Q: What does r2SCAN + T-matrix and Boltzmann transport give for W_Si in 3C-CSi (charge q = 0, 2S = 2, n_def = 1×10²⁰ cm⁻³) (remark: this method missed its lab check; leaves out scattering by the defect's spin or reorientation)?
A: The kL (T = 300 K, boundary scattering length 20 nm) is 30.8 W/m-K, the kL (T = 300 K, boundary scattering length 100 nm) is 69.1 W/m-K and the kL (T = 300 K, boundary scattering length 1000 nm) is 108 W/m-K.